Within PBEsol, the point defect V_Se^0 in a sheet of Sc2SeTe2 (35-atom cell, chemical potentials of the pure elements) is found to have a formation energy of 3.57 eV.
Within PBEsol, the point defect Si_Ge^0 (site 3 of 6) in Ge3Si [P3m1] (supercell of 32 atoms, under silicon-rich conditions) is found to have a formation energy of 0.04 eV.
Within MACE-MPA-0+D3(BJ) (machine-learned potential), the point defect As_i^0 in In2GaAs3 [I-4m2] (30-atom cell, chemical potentials of the pure elements) is found to have a formation energy of 2.28 eV.
Within PBEsol, the point defect V_Ti^0 (next to 6 C) in Ti2CN [R-3m] (32-atom cell, chemical potentials of the pure elements) is found to have a formation energy of 8.18 eV.
Within LDA, the point defect V_S^0 (next to 1 Mo and 2 Re) in a sheet of MoReS4 (36-atom cell, chemical potentials of the pure elements) is found to have a formation energy of 1.10 eV.
A neutral Sn vacancy (site 2 of 4) in SnSi2 [P3m1] (36-atom cell, Sn-rich) was studied in r2SCAN, where its formation energy equals 2.88 eV.
Within PBEsol, the point defect V_In^0 (site 1 of 3) in In3GaP4 [Cm] (32-atom cell, chemical potentials of the pure elements) (remark: doubtful) is found to have a formation energy of 3.90 eV.
The point defect V_Ge^0 in Co4GeSi3 [R3] (32-atom cell, chemical potentials of the pure elements) was studied in MACE-MPA-0 (machine-learned potential), where its formation energy equals 1.16 eV.